Simulation summary

compound & space group & system & functional & remark & m$_e$* [m₀] \\
\hline
CsHg2TlTeSe3 & P1 & - & r²SCAN & - & 0.34 \\
CrPS$_3$Te & No. 12 & sheet, 2 layers thick & rVV10 & - & 0.47 \\
TiAg$_2$MgS$_4$ & No. 82 & - & HLE17 & - & 1.47 \\
bismuth sulfobromide & No. 11 & sheet, 2 layers thick & TASK & - & 0.34 \\
ZnMg$_2$HgTe$_4$ & No. 25 & - & HSE06 & - & 0.13 \\
AcLaTl2Te2Se2 & P2/m & - & r²SCAN & - & 0.94 \\
Ga$_6$Te$_2$Se$_3$S & No. 8 & - & r²SCAN+D3(BJ) & - & 0.26 \\
ZnCd$_2$MgTe$_4$ & No. 8 & - & HSE06 & - & 0.13 \\
Cr$_2$Se$_2$ClI & No. 25 & - & HSEsol & doubtful & 0.61 \\
spinel magnesium orthogermanate & - & - & GGA-PBEsol & - & 0.32 \\
ZnHgCd$_2$S$_4$ & No. 121 & - & WC & - & 0.09 \\
Al$_5$As$_3$PSb & No. 8 & - & PBEsol+D3 & doubtful & 0.31 \\
CoRaO$_6$At & No. 149 & - & r²SCAN & - & 1.18 \\
Sn$_4$Ir$_4$In$_2$Ba & No. 121 & - & r²SCAN+D3(BJ) & doubtful: the gap is so narrow that the bands may be inverted & 0.62 \\
Mg$_5$SeS$_3$Te & No. 8 & - & GGA-PBEsol & doubtful & 0.31 \\
Cs2GeCl5I & I4mm & - & AM05 & - & 0.55 \\
CaTiIrGa & F-43m & - & r²SCAN+SOC & doubtful & 0.94 \\
uranyl fluoride & No. 166 & sheet, 4 layers thick & SOGGA & doubtful & 8.20 \\
CuGaTe2 & Fdd2 & - & r²SCAN & - & 0.07 \\
PtZr$_2$S$_6$ & No. 12 & - & rev-vdW-DF2 & - & 1.00 \\
Ti3Pt2NiSi3 & Imm2 & - & r²SCAN+rVV10 & - & 1.50 \\
gallium monochloride & No. 12 & - & r²SCAN+D4 & - & 0.55 \\
In$_2$TlRbI$_4$ & No. 10 & - & LDA & doubtful & 0.29 \\
ReSeTe & No. 2 & sheet, 2 layers thick & rVV10 & - & 1.54 \\
CsKMg2As2 & P4mm & - & r²SCAN & - & 0.18 \\
Al$_2$In$_2$PSbAs$_2$ & No. 35 & - & rSCAN & - & 0.11 \\
AlCsSe$_2$ & No. 15 & - & r²SCAN & - & 0.29 \\
Bi$_2$PdRuHf$_2$ & No. 122 & - & HSE06 & - & 0.22 \\
Pb$_3$SnLi$_2$Cl$_{10}$ & No. 1 & - & GGA-PBEsol & - & 0.66 \\
CdZn$_2$MgSSeTe$_2$ & No. 1 & - & r²SCAN & - & 0.15 \\
InAuTe$_2$ & No. 121 & - & optPBE-vdW & - & 0.25 \\
wurtzite-stannite Cu$_2$MgSiS$_4$ & - & - & GGA-PBEsol & - & 0.23 \\